With harmonic transition-state theory on RPBE//rev-vdW-DF2, we obtain for the reaction SiH4* → SiH3* + H* on Ni-terminated δ-Ni2Si(100) (axes b < a < c) precovered with 1.9 (EtCp) per nm² (1.57 nm² surface supercell) a base-10 logarithm of the per-site reverse rate constant in s⁻¹ at 300 °C and unit coverages of 13.1 and a log10 of the reactive uptake coefficient at 300 °C, excluding site blocking by the layer of -1.9.
Calculations on the aqueous cleavage of the Si-O bond of SiF3-OSiH3 (a cluster model of SiO2) by NH3 (3 further explicit waters, etchant at 1 mol/L, associative path) with ωB97M-V/C-PCM//B3LYP-D4 (remark: this method missed its lab check; no saddle was found, so a constrained structure stands in for it) yield a G_rel of the 1st TS (forming Si–O bond, 25 °C, zero at separated reactants) of 34.0 kJ mol⁻¹.
Calculations on the O–O complex (O(i)–O(i)) in α-quartz silicon(IV) oxide [P3_221, trigonal] (charge -1, spin 1/2, about C1 symmetry, nucleus: Si with 5 O at 1.63 to 2.03 Å, 2.03 Å from the atom with the most spin) with DD-PBE0 on HSE06 geometries yield a spin-up minus spin-down electron count in the atom's Voronoi cell of -0.002 electrons.
With ωB97M-V/SMD//B3LYP-D4, we obtain for the aqueous cleavage of the Si-N bond of Si(NH2)3-NHCH3 (a cluster model of SiCN) by OH⁻ (3 further explicit waters, etchant at 1 mol/L, associative path) (remark: this method missed its lab check) an electronic energy of the exit-channel complex relative to the separated-reactant asymptote of -104.2 kJ mol⁻¹.
With transition-state theory on r2SCAN-D4//PBE0-D3(BJ), we obtain for the gas-phase reaction BiH2(iBu) → BiH + isobutane (remark: not checked against measurements; the products need a change of spin) a lg(k∞/s⁻¹) at T = 200 °C of -2.2, a lg(k∞/s⁻¹) at T = 300 °C of 0.6 and a lg(k∞/s⁻¹) at T = 400 °C of 2.5.
Calculations on the reaction Hf(NMe2)4 → HfC8H24N4(H)* (in which the surface's O-H bond parts, with what it took from the surface in brackets; Hf(NMe2)4 = tetrakis(dimethylamido)hafnium) at a full inhibitor layer of CF3COOH (bound by CF3COOH + OH* → C2O2F3* + H2O; 4.2 per nm²), less one molecule per cell, on non-crystalline HfO2 with 6.7 surface OH groups per square nanometer (surface cell area 1.19 nm², p = 10 Pa) with transition-state theory on HSE06-D3(BJ)//r2SCAN+rVV10 (remark: not checked against measurements; from a constrained structure, not a true saddle; one patch of a glass that a learned potential made; the product can fall back, so it assumes a further step that takes 1 s; with estimated vibrations) yield a log10(net TOF / s⁻¹) at 150 °C, without competing reactions of -10.9, a log10(net TOF / s⁻¹) at 250 °C, without competing reactions of -12.8 and a log10(net TOF / s⁻¹) at 350 °C, without competing reactions of -14.1.
With rev-vdW-DF2//r2SCAN+rVV10, we obtain for the reaction SiCl2* → SiCl* + Cl* (decomposition of an adsorbed fragment; the group's Cl moves to a surface Ge atom that is bonded to its site) bridging neighbouring atoms of two dimers in one row (Ge and Ge) on otherwise adsorbate-free Si(001)-(2×1) capped by one monolayer of Ge (surface cell area 2.36 nm²) (remark: r2SCAN+rVV10 missed its lab check on barriers; the reference surface relaxed to a lower form) a ΔE‡ of 0.63 eV and a reverse reaction barrier of 0.58 eV.
Calculations on Rh(cod)Cp adsorbed on Rh(111) precovered with 5.1 H per nm² (1.57 nm² cell, cod: 1,5-cyclooctadiene) with rev-vdW-DF2 yield a smallest bond length between C of the adsorbate and Rh of the surface of 2.15 Å, a longest Rh–C bond in the adsorbed species of 2.39 Å and a longest C–C bond in the adsorbed species of 1.54 Å.